DFT results

formula; system; method; remark; most stable charge state over the full E_F range of the a-InGaZnO4 bandgap [e]
regular Ga atom (as a self-trapping site) near the interface of amorphous SiO2 on amorphous InGaZnO4 (model 2); 4.2 Å from interface 1 in a-InGaZnO4, coordinated by 4 O; DFT-HSE06; "one site in one model; shallow levels aren't counted"; 0.00